Computed values

Q: What does PET-OMAD-S (machine-learned potential) give for TaNbSb2 (Imm2) (under biaxial strain of +1.6% in the (100) plane)?
A: The mean atomic volume is 21.0 Å³ per atom.

Task: estimate the DFT (r2SCAN) result for SnGe2SiO8 (C2/m) (under biaxial strain of +0.5% in the (001) plane).
Answer: distance from O to its farthest first-shell neighbor 2.037 Å and (001) out-of-plane strain -0.508 %

Q: What does DFT (PBEsol) give for Al3PAs2 (P3m1) (lattice fixed to that of Ga3PAs2)?
A: The mean distance to the closest neighbouring atom is 2.402 Å and the avg. NN distance at the Al site (4 neighbors) is 2.419 Å.

Q: What does PBE+D3(BJ) give for zirconium silicon selenide (ZrSiSe) (P4/nmm)?
A: The bulk modulus K is 120 GPa.
When it is measured, the bulk modulus is 80 GPa (tetragonal P4/nmm, 298 K, Birch-Murnaghan fit, B0' = 16, high-pressure synchrotron XRD).

Q: What does DFT (PBEsol) give for Ti2N2O (Cmc21) (+0.75% biaxial strain in the (010) plane)?
A: The theoretical bandgap energy is 2.08 eV.

Task: estimate the PBE+D3(BJ) result for Sb2GaP3 (Imm2) (remark: doubtful: it includes the strain energy of another functional's geometry).
Answer: formation energy from the elements 0.02 eV/atom

Q: What does CHGNet 0.3.0 (machine-learned potential) give for GdFeO3-type bismuth nickelate (under biaxial strain of +2% in the (001) plane)?
A: The mean atomic volume is 12.0 Å³ per atom.

Task: estimate the DFT (PBE) result for Ba4InNbO8 (C2/m) (at 3 GPa) (remark: doubtful).
Answer: hole effective mass (harmonic mean over directions) 1.753 m_e

Q: What does GFN1-xTB (tight binding) give for In6GaAlN8 (P3m1) (-4.5% uniaxial strain along [0001])?
A: The mean atomic volume is 15.7 Å³ per atom.

Task: estimate the DFT (r2SCAN) result for HgSc2S4 (P-42m).
Answer: formation energy from the elements -1.42 eV/atom

Task: estimate the GLLB-SC result for CdZnS2 (P3m1).
Answer: hole effective mass (harmonic mean over directions) 0.525 m_e

Task: estimate the DFT (PBE) result for CaAl2ZrO6 (R32).
Answer: hole effective mass (harmonic mean over directions) 0.991 m_e

Q: What does DFT (PBE) give for Ti6AlN7 (C2/m)?
A: The mean atomic volume is 9.4 Å³ per atom.

Task: estimate the PBE+D3 result for beta-silicon carbide.
Answer: total energy with respect to the R3m structure -1.06 meV atom⁻¹

Q: What does Stillinger-Weber (force field) give for Zn4TeSSe2 (P3m1) (under biaxial strain of -2% in the (0001) plane)?
A: The strain energy is 10.64 meV atom⁻¹ and the mean in-plane stress σ∥ (positive = tensile) is -3.676 GPa.

Task: estimate the DFT (PBEsol) result for AlB3N3P (Cm) (under biaxial strain of +3% in the (001) plane) (remark: doubtful).
Answer: conduction-band effective mass 0.92 m_e

Task: estimate the DFT (PBE) result for YScGaN3 (P3m1) (-1% biaxial strain in the (0001) plane).
Answer: strain energy 3.256 meV atom⁻¹ and mean in-plane stress σ∥ (positive = tensile) -4.257 GPa

Task: estimate the DFT (PBE) result for Sc11VAs4P4 (P4/m).
Answer: max. atomic spin moment ms 1.650 μB

Q: What does DFT (PBEsol) give for WMoO6 (Amm2) (+1.2% [100]/[010] shear strain) (remark: doubtful)?
A: The mean distance to the closest neighbouring atom is 1.796 Å, the shortest bond length from W to its first coordination sphere is 1.793 Å and the distance from W to its farthest first-shell neighbor is 2.101 Å.

Q: What does MACE-MPA-0 (machine-learned potential) give for CdHgPCl (Pmm2) (under biaxial strain of +2.4% in the (010) plane)?
A: The strain energy is 4.932 meV atom⁻¹ and the mean in-plane stress σ∥ (positive = tensile) is 1.045 GPa.

Q: What does DFT (PBEsol) give for Na2LaNdO4 (I-4m2)?
A: The mean atomic volume is 15.5 Å³ per atom.

Task: estimate the DFT (PBE) result for Zr2VCN2 (P-3m1) (remark: doubtful).
Answer: density of states N(E) averaged over approximately EF ± 0.2 eV 0.462 states/eV per atom, orientationally averaged unscreened plasma frequency 4.045 eV, Drude plasma frequency for light polarized in the basal plane 4.084 eV, unscreened plasma frequency along c 3.966 eV, product of resistivity and electron mean free path, averaged over directions 13.82 10⁻¹⁶ Ω m² and basal-plane resistivity scaling figure of merit (ρ0λ) 12.19 10⁻¹⁶ Ω m²

Task: estimate the DFT (PBEsol) result for Ge2HfNbO6 (I4mm) (pressurized to 6 GPa).
Answer: mean atomic volume 12.7 Å³ per atom

Task: estimate the Stillinger-Weber (force field) result for wurtzite mercury selenide (P6_3mc).
Answer: bulk modulus K 52 GPa
In the lab, HgSe (F-43m) shows a bulk modulus of 48.3 GPa.